First-principles data

Calculations on Hf2ZnGa5 in P4/mmm with DFT-PBE yield a net spin moment of 0.00 μ_B/atom.